anatase TiO2 with 1 Bi for Ti and 1 Ta for Ti in 16 formula units (lowest arrangement found, stress-free) was studied in LDA (remark: the same calculation in r2SCAN+rVV10 missed its lab check; the rutile cell can't hold a distortion that may lower it; these methods wrongly put other TiO2 phases below rutile), where its energy relative to the rutile phase equals -7.7 meV per formula unit.
Within HSE06 on r2SCAN+rVV10 geometries, an anatase cell of 16 TiO<sub>2</sub> units in which lutetium replaces 1 of the titanium atoms and fluorine replaces 1 of the oxygen atoms (lowest arrangement found, stress-free) (remark: the same calculation in r2SCAN+rVV10 missed its lab check; the rutile cell can't hold a distortion that may lower it; these methods wrongly put other TiO2 phases below rutile) is found to have an energy relative to the rutile phase of -88.3 meV per formula unit.
S-substituted anatase TiO<sub>2</sub> (1 S on O sites per 16 formula units) (stress-free) was studied in GGA-PBEsol (remark: the same calculation in r2SCAN+rVV10 missed its lab check; the rutile cell can't hold a distortion that may lower it; these methods wrongly put other TiO2 phases below rutile), where its energy relative to the rutile phase equals -49.4 meV per formula unit.
Within LDA, (Ga, Sb) co-doped anatase TiO<sub>2</sub> (1 Ga_Ti + 1 Sb_Ti in 16 f.u.) (lowest arrangement found, stress-free) (remark: the same calculation in r2SCAN+rVV10 missed its lab check; these methods wrongly put other TiO2 phases below rutile) is found to have an energy relative to the rutile phase of 7.7 meV per formula unit.
Within r2SCAN+rVV10, La/Cl co-substituted TiO<sub>2</sub> (α-PbO<sub>2</sub> type, 16 f.u., 1 La replacing Ti and 1 Cl replacing O) (lowest arrangement found, stress-free) (remark: this method missed its lab check; the rutile cell can't hold a distortion that may lower it; the α-PbO2-type cell is partly reconstructed; these methods wrongly put other TiO2 phases below rutile; the α-PbO2-type cell's phonons weren't tested) is found to have an energy relative to the rutile phase of -43.2 meV per formula unit.
Within GGA-PBEsol, the alpha-PbO<sub>2</sub>-type polymorph of TiO<sub>2</sub> with 1 gallium and 1 phosphorus co-substituted for titanium in every 8 formula units (lowest arrangement found, stress-free) (remark: the same calculation in r2SCAN+rVV10 missed its lab check; these methods wrongly put other TiO2 phases below rutile; the α-PbO2-type cell's phonons weren't tested) is found to have an energy relative to the rutile phase of -2.5 meV per formula unit.
Within r2SCAN+rVV10, (Sc, P) co-doped anatase TiO<sub>2</sub> (1 Sc_Ti + 1 P_Ti in 16 f.u.) (lowest arrangement found, stress-free) (remark: this method missed its lab check; these methods wrongly put other TiO2 phases below rutile) is found to have an energy relative to the rutile phase of -15.4 meV per formula unit.
Within LDA, anatase TiO<sub>2</sub> with 4 Ti replaced by Sb and 1 Ti vacancy per 16 f.u. (lowest arrangement found, stress-free) (remark: the same calculation in r2SCAN+rVV10 missed its lab check; the rutile cell can't hold a distortion that may lower it; these methods wrongly put other TiO2 phases below rutile) is found to have an energy relative to the rutile phase of 83.4 meV per formula unit.
anatase TiO<sub>2</sub>:B,H (1 B replacing Ti, 1 interstitial H, 16-formula-unit cell) (lowest arrangement found, stress-free) was studied in LDA (remark: the same calculation in r2SCAN+rVV10 missed its lab check; the rutile cell can't hold a distortion that may lower it; these methods wrongly put other TiO2 phases below rutile), where its energy relative to the rutile phase equals -11.3 meV per formula unit.
an α-PbO<sub>2</sub>-type TiO<sub>2</sub> supercell (16 formula units) containing 1 Ce on the Ti sublattice (stress-free) was studied in LDA (remark: the same calculation in r2SCAN+rVV10 missed its lab check; the rutile cell can't hold a distortion that may lower it; these methods wrongly put other TiO2 phases below rutile; the α-PbO2-type cell's phonons weren't tested), where its energy relative to the rutile phase equals -50.8 meV per formula unit.